{"compound": "otherwise H-saturated Si(001)(2×1)", "system": "reaction SiHCl3(g) → SiHCl2* + Cl* (dissociative adsorption; SiHCl2 goes to the Ge atom and Cl to the Si atom) at the two atoms of one dimer (bare Si and bare Ge), 2.36 nm² cell", "method": "transition-state theory on rev-vdW-DF2//r2SCAN+rVV10", "remark": "r2SCAN+rVV10 missed its lab check on barriers", "log10 of the rate constant of crossing the barrier in s⁻¹ (from the adsorbed state, 800 °C)": 10.4, "log10 of the rate constant of crossing the barrier in s⁻¹ (from the adsorbed state, 1000 °C)": 10.6}
{"compound": "Ge(100)-(2×1), with one OH and one H on each dimer, and every OH on the same side of the row", "system": "reaction O-H* + Ti(OiPr)4 → O-Ti(OiPr)3* + iPrOH (first ligand exchange), 1.28 nm² cell", "method": "transition-state theory on rev-vdW-DF2//r2SCAN+rVV10", "remark": "r2SCAN+rVV10 missed its lab check on barriers; crowded by its periodic images; the products lie above the transition state", "log10 of the rate constant of crossing the barrier in s⁻¹ (from the adsorbed state, 100 °C)": 9.6, "log10 of the rate constant of crossing the barrier in s⁻¹ (from the adsorbed state, 200 °C)": 10.3, "log10 of the rate constant of crossing the barrier in s⁻¹ (from the adsorbed state, 300 °C)": 10.7, "log10 of the rate constant of crossing the barrier in s⁻¹ (from the adsorbed state, 400 °C)": 11.0}
{"compound": "otherwise H-covered Si(001)-2×1 with rebonded SB steps", "system": "reaction Ge2H6(g) → GeH3* + GeH3* (dissociative adsorption) at the two atoms of the upper terrace's last dimer (bare Si and bare Si), 4.73 nm² cell", "method": "transition-state theory on rev-vdW-DF2//r2SCAN+rVV10", "remark": "r2SCAN+rVV10 missed its lab check on barriers", "log10 of the rate constant of crossing the barrier in s⁻¹ (from the adsorbed state, 800 °C)": 10.5, "log10 of the rate constant of crossing the barrier in s⁻¹ (from the adsorbed state, 1000 °C)": 10.8}
{"compound": "β-Si3N4(0001) slab with 6.0 NH2 and 6.0 NH surface sites per nm²", "system": "reaction N-H* + SiH3(NMe2) → N-SiH3* + HNMe2 (first ligand exchange), 1.50 nm² cell", "method": "transition-state theory on HSE06-D3(BJ)//r2SCAN+rVV10", "remark": "r2SCAN+rVV10 missed its lab check on barriers", "log10 of the rate constant of crossing the barrier in s⁻¹ (from the adsorbed state, 300 °C)": 2.8, "log10 of the rate constant of crossing the barrier in s⁻¹ (from the adsorbed state, 400 °C)": 4.1}
{"compound": "alpha-cristobalite SiO2 (101) surface, single silanol coverage 4.9 /nm²", "system": "reaction OH* + aniline → NHPh* + H2O (surface group's replacement), 1.63 nm² cell", "method": "transition-state theory on HSE06-D3(BJ)//r2SCAN+rVV10", "remark": "not checked against measurements", "log10 of the rate constant of crossing the barrier in s⁻¹ (from the adsorbed state, 300 °C)": -3.3, "log10 of the rate constant of crossing the barrier in s⁻¹ (from the adsorbed state, 400 °C)": -1.0}
{"compound": "hydroxylated (0001) surface of α-Al2O3 with a bridging OH density of 15.3 nm⁻²", "system": "reaction O-H* + O-Co(C5H5)* → (O)2Co* + CpH (later ligand exchange; following O-H* + CoCp2 → O-Co(C5H5)* + CpH; the grafted Co is bonded to one O and two OH of the surface), 1.37 nm² cell", "method": "transition-state theory on rev-vdW-DF2//r2SCAN+rVV10", "remark": "r2SCAN+rVV10 missed its lab check on barriers; a spin crossing wasn't calculated; the products lie above the transition state; the reference surface isn't in its lowest form; the surface rearranged as it relaxed", "log10 of the rate constant of crossing the barrier in s⁻¹ (from the start of the path, 100 °C)": -3.0, "log10 of the rate constant of crossing the barrier in s⁻¹ (from the start of the path, 200 °C)": 0.2, "log10 of the rate constant of crossing the barrier in s⁻¹ (from the start of the path, 300 °C)": 2.3, "log10 of the rate constant of crossing the barrier in s⁻¹ (from the start of the path, 400 °C)": 3.8}